DFT results

compound, space group, theory, average volume per atom [Å3/atom]
Hf3 N4 Zr1, Imm2, SevenNet-0 (machine-learned potential), 12